Calculated properties

compound & space group & system & functional & remark & d$_{NN}$(Ba–O) at q = -2 [Å] & displacement of Ba from the lattice site in charge state -2 [Å] \\
\hline
hafnium zirconate & Cmmm & barium substitutional on hafnium & DD-RSH-CAM & this charge state isn't settled & 2.40 & 0.31 \\